Task: estimate the optB88-vdW//r²SCAN+rVV10 result for the reaction Hf(NMe2)4 → Hf(NMe2)3* + NMe2* (Hf(NMe2)4 = tetrakis(dimethylamido)hafnium) at a full inhibitor layer of (dimethylamino)dimethyl(octyl)silane (bound by SiMe2(nOct)(NMe2) → SiC11H26N* + CH3*; 1.3 per nm²) on bare W(110) (1.48 nm² cell) (remark: not checked against measurements; an unconfirmed saddle; its electronic state is in doubt; the inhibitors move aside, over an unknown barrier).
Answer: activation barrier from the adsorbed state 2.09 eV

Task: estimate the r²SCAN+rVV10 result for the reaction [C6H6N]* + MoCl5 → Cl* + [C6H6N]MoCl4* at a full inhibitor layer of aniline (bound by aniline → C6H6N* + ½ H2; 3.7 per nm²) on bare Cu(110) surface (lateral cell area: 1.08 nm²) (remark: not checked against measurements; a lower path may exist; an unconfirmed saddle; the adsorbed precursor is ionized, so this holds only at about one per cell).
Answer: activation barrier from the adsorbed state 0.51 eV

Task: estimate the ωB97M-V//r²SCAN+rVV10 result for the reaction [C2H5O]* + Hf(NEtMe)4 → NEtMe* + [C2H5O]Hf(NEtMe)3 (Hf(NEtMe)4 = tetrakis(ethylmethylamido)hafnium) at a full inhibitor layer of ethanol (bound by EtOH + OH* → C2H5O* + H2O; 5.9 per nm²), less one molecule per cell, on amorphous HfO$_2$ surface with an OH density of 6.7 nm⁻² (lateral cell area: 1.19 nm²) (remark: not checked against measurements; crowded by its periodic images; from a constrained structure, not a true saddle; one patch of a glass that a learned potential made).
Answer: activation barrier from the adsorbed state 1.93 eV

Q: What does r²SCAN+rVV10 give for the reaction C3H8N* + H2O → NMe3 + OH* at a full inhibitor layer of trimethylamine (bound by NMe3 → C3H8N* + ½ H2; 3.2 per nm²) on bare Ru(0001) surface (lateral cell area: 1.57 nm²) (remark: this method missed its lab check on layers' densities and losses; includes a rearrangement of the surface)?
A: The activation barrier from the adsorbed state is 1.01 eV.

Task: estimate the optB88-vdW//r²SCAN+rVV10 result for the reaction Hf(MeCp)2Me2 → C14H19Hf* + H* (by C-H scission, on the surface's metal atoms; Hf(MeCp)2Me2 = dimethylbis(methylcyclopentadienyl)hafnium) on bare TiN(100) (1.78 nm² cell) (remark: r2SCAN+rVV10 missed its lab check on barriers).
Answer: activation barrier from the adsorbed state 1.54 eV and E$_{TS}$ relative to the separated reactants 0.33 eV

Task: estimate the r²SCAN+rVV10 result for the reaction MoO2Cl2 → MoO2Cl* + Cl* on Co(0001), with a full layer of H in fcc hollows (0.84 nm² cell) (remark: this method missed its lab check on barriers; an unconfirmed saddle).
Answer: activation barrier from the adsorbed state 1.26 eV and E$_{TS}$ relative to the separated reactants 0.80 eV

Q: What does rev-vdW-DF2//r²SCAN+rVV10 give for the reaction OMe* + MoOCl4 → Cl* + MoOCl3(OMe) on α-cristobalite SiO$_2$(101) with a surface OCH$_3$ density of 4.9 nm⁻² (lateral cell area: 1.63 nm²) (remark: r2SCAN+rVV10 missed its lab check on barriers)?
A: The activation barrier from the adsorbed state is 1.26 eV and the E$_{TS}$ relative to the separated reactants is 0.75 eV.

Q: What does optB88-vdW//r²SCAN+rVV10 give for the reaction CoCp(CO)2 → Co(C5H5)(CO)* + CO* (CoCp(CO)2 = dicarbonyl(cyclopentadienyl)cobalt) on bare Mo(110) surface (lateral cell area: 1.12 nm²) (remark: r2SCAN+rVV10 missed its lab check on barriers; a structure isn't fully relaxed; the adsorbed molecule has a nearly broken bond)?
A: The activation barrier from the adsorbed state is 0.34 eV.

Task: estimate the HSE06-D3(BJ)//r²SCAN+rVV10 result for the reaction Si-H* + Ru(dmbd)(CO)3 → Si-Ru(CO)3(dmbd·H)* (Ru(dmbd)(CO)3 = tricarbonyl(2,3-dimethylbutadiene)ruthenium) on Si(100)-(2×1) with one Si–OH and one Si–H per dimer and all Si–OH sites along the same edge of the row (lateral cell area: 1.18 nm²) (remark: r2SCAN+rVV10 missed its lab check on barriers; the saddle may be that of another motion).
Answer: activation barrier from the adsorbed state 1.40 eV and E$_{TS}$ relative to the separated reactants 0.66 eV

Task: estimate the HSE06-D3(BJ)//r²SCAN+rVV10 result for the reaction Mo(PhEt)(PhEt·H)* + H2 → MoH(PhEt)(PhEt·H)* + H* (with that H on an atom that held the fragment) on β-Si3N4(0001) with 6.0 OH and 6.0 NH per nm², carrying the product of O-H* + Mo(PhEt)2 → O-Mo(PhEt)(PhEt·H)* (lateral cell area: 1.50 nm²) (remark: not checked against measurements; a lower path may exist; the reference surface relaxed to a lower form; the slab has a lower form; the surface rearranged as it relaxed).
Answer: activation barrier from the adsorbed state 0.96 eV and E$_{TS}$ relative to the separated reactants 0.86 eV

Task: estimate the rev-vdW-DF2//r²SCAN+rVV10 result for the reaction O-H* + Mo(MeCp)(CO)2(NO) → O-Mo(CO)2(NO)* + MeCpH (Mo(MeCp)(CO)2(NO) = dicarbonyl(methylcyclopentadienyl)(nitrosyl)molybdenum) on native oxide of molybdenum, modeled as amorphous MoO$_3$ with 4.1 OH per nm² (lateral cell area: 1.46 nm²) (remark: r2SCAN+rVV10 missed its lab check on barriers; a higher saddle may lie on the way; a lower path may exist; a spin crossing wasn't calculated; one patch of a glass that a learned potential made).
Answer: activation barrier from the adsorbed state 1.25 eV and E$_{TS}$ relative to the separated reactants 0.31 eV

Task: estimate the HSE06-D3(BJ)//r²SCAN+rVV10 result for the reaction GeCl4 → GeCl3* + Cl* (with one of the surface's OH pulled off it and onto the Ge, so that the unit has no bond to the surface) on amorphous Al$_2$O$_3$ surface with an OH density of 7.2 nm⁻² (lateral cell area: 1.11 nm²) (remark: r2SCAN+rVV10 missed its lab check on barriers; a lower path may exist; includes a surface proton's move; one patch of a glass that a learned potential made; the saddle may be that of another motion; the slab has a lower form).
Answer: activation barrier from the adsorbed state 0.91 eV

Q: What does ωB97M-V//r²SCAN+rVV10 give for the reaction PH2(tBu) → PH(tBu)* + H* (PH2(tBu) = (tert-butyl)phosphine) on H-terminated Si$_{0.5}$Ge$_{0.5}$(100)-(2×1) (one H per dimer atom) (lateral cell area: 1.22 nm²) (remark: r2SCAN+rVV10 missed its lab check on barriers; one random arrangement of the alloy)?
A: The activation barrier from the adsorbed state is 1.20 eV and the E$_{TS}$ relative to the separated reactants is 0.73 eV.

Q: What does optB88-vdW//r²SCAN+rVV10 give for the reaction O-H* + MoO2(acac)2 → O-MoO(OH)(acac)2* (MoO2(acac)2 = bis(acetylacetonato)dioxomolybdenum) on Cu$_2$O(100) surface bearing 5.6 bridging OH groups per nm², representing the native oxide of copper (lateral cell area: 1.43 nm²) (remark: r2SCAN+rVV10 missed its lab check on barriers; a higher saddle may lie on the way; an unconfirmed saddle; crowded by its periodic images)?
A: The activation barrier from the adsorbed state is 1.26 eV.

Q: What does rev-vdW-DF2//r²SCAN+rVV10 give for the reaction [C2H6N]* + Ru(tmm)(CO)3 → [C2H6N]Ru(tmm)(CO)2* + CO (Ru(tmm)(CO)3 = tricarbonyl(trimethylenemethane)ruthenium) at a full inhibitor layer of bis(dimethylamino)dimethylsilane (bound by SiMe2(NMe2)2 → SiC4H12N* + C2H6N*; 1.3 per nm²) on clean TiSi$_2$(001) with the C54 structure (lateral cell area: 1.57 nm²) (remark: not checked against measurements; a higher saddle may lie on the way; from a constrained structure, not a true saddle; the constraint may raise the top; the slab has a lower form; the true top may be higher)?
A: The activation barrier from the adsorbed state is 3.92 eV.

Task: estimate the r²SCAN+rVV10 result for the reaction pyridine → C5H4N* + H* (by C-H scission, with the H going to the surface's N) on bare cubic TaN(100), distorted (1.54 nm² cell) (remark: this method missed its lab check on barriers; a structure isn't fully relaxed; the ideal slab's distortion is peculiar to this cell).
Answer: activation barrier from the adsorbed state 1.75 eV and E$_{TS}$ relative to the separated reactants -0.80 eV